Computed values

formula	symmetry	method	maximum atom-resolved spin moment [μB]
Sc3VO4Br4	Fmm2	vdW-DF2	1.808